{"formula": "Pd(111) (clean surface)", "case": "surface Pd atom (bonded to 9 Pd, and to Hf of the adsorbate; level with the adsorbate-free surface's top heavy atom; one of 2 alike) beside intact adsorbed Hf(NMe2)4, adsorbed at an areal density of 0.95/nm²", "xc": "r2SCAN on r2SCAN+rVV10 geometries", "Q_Bader of Pd (ground state) [e]": -0.24, "q_Bader(Pd) with the core hole (hole charge included) [e]": 0.00}
{"formula": "HfC", "sg": "Fm-3m", "case": "Pd migration by the interstitial mechanism", "xc": "r²SCAN", "net Bader charge of the Pd atom in the transition state [e]": -0.39, "Pd magnetic moment at the saddle point [μB]": 0, "V_rel (saddle point) [Å^3]": 25.7, "shortest Pd-C interatomic distance at the saddle point [Å]": 1.98, "shortest Pd-Hf interatomic distance at the saddle point [Å]": 2.23}
{"formula": "TaC (tantalum carbide)", "sg": "Fm-3m", "case": "Pd diffusing interstitially", "xc": "r²SCAN", "Q_Bader(Pd), lowest-energy state [e]": -0.95, "Pd magnetic moment in the lowest-energy configuration [μB]": 0, "relaxation volume Ω_rel of the lowest-energy state [Å^3]": 22.1, "minimum Pd-C distance in the ground state [Å]": 2.04, "minimum Pd-Ta distance in the ground state [Å]": 2.47}
{"formula": "Mo3Al intermetallic", "sg": "Pm-3n", "case": "vacancy-mediated migration of Pd, replacing molybdenum, with a molybdenum-site vacancy as its partner", "xc": "r²SCAN", "Q_Bader(Pd), lowest-energy state [e]": -1.16, "Pd magnetic moment in the lowest-energy configuration [μB]": 0, "relaxation volume Ω_rel of the lowest-energy state [Å^3]": -4.6, "minimum Pd-Al distance in the ground state [Å]": 2.61, "minimum Pd-Mo distance in the ground state [Å]": 2.66}
{"formula": "RuSi", "sg": "Pm-3m", "case": "Pd migration by the vacancy mechanism, on Ru's site, paired with a vacancy of Ru", "xc": "r²SCAN", "Q_Bader(Pd), lowest-energy state [e]": -0.72, "Pd magnetic moment in the lowest-energy configuration [μB]": 0, "relaxation volume Ω_rel of the lowest-energy state [Å^3]": -1.9, "minimum Pd-Si distance in the ground state [Å]": 2.57, "minimum Pd-Ru distance in the ground state [Å]": 2.88}
{"formula": "excess Pd atom in non-crystalline Ta39Al14N47", "case": "initially placed in the largest voids and relaxed, averaged over sites", "xc": "r²SCAN", "remark": "a learned potential made the glass", "Bader charge of Pd at its equilibrium site [e]": -0.93, "volume of the Bader basin of Pd at its resting site [Å^3]": 20.1, "local moment on the Pd atom at its resting site [μB]": 0, "nearest-neighbour distance from Pd at its equilibrium position [Å]": 2.22}